Calculated properties

According to r²SCAN on r²SCAN+rVV10 geometries, a surface Hf atom (bonded to 6 O, and to Cl of the adsorbate; 2.0 Å below the adsorbate-free surface's top heavy atom) beside intact adsorbed SiMe3Cl on hydroxyl-terminated monoclinic HfO2 (-111) (terminal OH: 2.3 nm⁻², bridging OH: 2.3 nm⁻², H2O: 2.3 nm⁻²) (adsorbate coverage of 0.76 per nm²) has a Bader charge of Hf (ground state) of 2.65 e and a Bader charge of Hf (with the core hole, counting its charge) of 2.79 e.